Crystal; Symmetry; Theory; Remark; Mixing energy relative to LiLuS2 and LiLuSe2 in the R-3m structure [meV/atom]
Li3Lu3Se5S; Cm; optB86b-vdW; doubtful: it includes the strain energy of another functional's geometry; 3.592